formula; symmetry; system; theory; remark; result
amorphous In-Ga-Zn-O (In:Ga:Zn = 1:3:6); -; "In atom (with a share of the trapped electrons; neighbours O at 2.18, 2.19, 2.22 and 2.41 Å; nearest metal Zn at 2.59 Å; 2.67 Å from the defect) at interstitial H (charge -1; as a hydroxyl; nearest metals Zn at 2.4 Å, Zn at 2.4 Å, Ga at 2.6 Å, In at 2.7 Å and Ga at 3.0 Å)"; r2SCAN; "such values missed their lab check, which had only other elements; a learned potential made the glass; metals trap two of the electrons, and in HSE06 such forms are almost never as stable as charge +1; includes a lasting rearrangement of the glass"; "quadrupole coupling C_Q of ¹¹⁵In -376 MHz; field-gradient asymmetry η 0.29"
(101) α-cristobalite SiO2 bearing 4.9 NH2 groups per nm²; -; "etch step (*O)SiF3 + HF(g) + NH3(g) → *OH + NH3(g) + SiF4(g) (HF breaking the last Si-O back bond, with NH3 as the proton's relay; once the site has reacted with 2 HF), 1.63 nm² cell"; HSE06-D3(BJ)//r2SCAN+rVV10; "not checked against measurements; the surface is metastable, as it has a lower form"; "co-adsorption energy of both molecules before reaction (negative if bound) -1.25 eV; reaction energy (from the separated reactants to the separated products) 0.33 eV; reaction energy (from the separated reactants to the separated products, at the best site found) 0.01 eV; reaction energy (from the separated reactants to the adsorbed products, before desorption) -0.86 eV"
IrAl; Pm-3m; fluorine atoms randomly occupying iridium lattice sites, 11.8 per 100 lattice sites, or 24% of the Ir sites; LDA on PBEsol geometries; "the lattice partly rebuilt itself on relaxing; not fully relaxed"; density of states at the Fermi level 0.23 states/(eV atom)
otherwise H-covered 3C-SiC(001)-2×1; -; "reaction CH3* + H* → CH2* + H2(g) (elimination from an adsorbed fragment; the group's H leaves with the other site's H) at the two atoms of one dimer (Si-CH3 and Si-H), 1.52 nm² cell"; transition-state theory on ωB97M-V//r2SCAN+rVV10; "not checked against measurements; a spin crossing wasn't calculated"; "log10 of the rate constant of crossing the barrier in s⁻¹ (1100 °C) 0.3; log10 of the rate constant of crossing the barrier in s⁻¹ (1350 °C) 2.5; log10 of the rate constant of crossing the barrier in s⁻¹ (1600 °C) 4.2"
zircon-type hafnium(IV) silicate; -; Ta in an interstitial position; r2SCAN with HSE06 band edges; "a lower state may be missing; spin-orbit coupling matters here, and is left out; less sure for a partly filled d or f shell; a charge may not be stable; the host's gap may be too narrow"; "transition level above valence band (+1/0) 5.16 eV; transition level below conduction band (+1/0) 2.09 eV; transition level above valence band (0/-1) 5.27 eV; transition level below conduction band (0/-1) 1.97 eV"
clean TiN(100) slab; -; "C atom (in C2H5; bonded to 2 H and C, and to Ti of the surface; one of 2 alike) of the adsorbed product of the step ZnEt* → Zn* + Et* (earlier: ZnEt2 dissociates at its bond to Et), coverage 0.86 per nm²"; PBEsol ΔSCF on r2SCAN+rVV10 geometries; "not checked against measurements; the product may have lower forms"; core-level C 1s binding-energy shift (relative to C bonded to 3 H and C in gaseous ZnEt2, after adding the adsorbate-free surface's work function) -4.19 eV
α-aluminum(III) oxide; -; Sc-for-Al substitution, charge -1, spin 1/2, about C1 symmetry, nucleus: Al with 6 O at 1.84 to 2.00 Å, 2.85 Å from the atom with the most spin; r2SCAN on HSE06 geometries; -; "quadrupole coupling eQVzz/h of ²⁷Al 2.29 MHz; net spin on the atom (in its Voronoi cell) 0.003 electrons"
Al2O3/Al0.25Ga0.75N(0001) interface with a nearby aluminum vacancy; -; 6.0 Å into the Al0.25Ga0.75N from interface 1, the Ga face, (0001), of Al0.25Ga0.75N against Al2O3, at a site bonded to 4 N; HSE06; one site in one model; "net spin moment (charge state -1) 2 μB; shortest distance across the vacancy, N-N (charge state -1) 3.41 Å; largest Hirshfeld spin of one atom, on N (charge state -1) 0.74 μB"